Simulation summary

Crystal	Case	Functional	Remark	Mean energy of the lowest minority-spin Mo d level in the conduction band (above the valence band edge) [eV]	Bottom of the lowest minority-spin Mo d level in the conduction band (above the valence band edge) [eV]	Top of the lowest minority-spin Mo d level in the conduction band (above the valence band edge) [eV]	Filling of the lowest minority-spin Mo d level in the conduction band [%]	Share on Mo of the lowest minority-spin Mo d level in the conduction band [%]
hexagonal ZnO (P63mc) in which Mo substitutes for 2.08% of the Zn (dopant concentration 8.8×10²⁰ cm⁻³)	periodic array of neutral dopants, at the undoped r2SCAN lattice, no spin-orbit coupling	LAK on r2SCAN geometries	not checked against measurements	3.31	3.26	3.34	0.0	65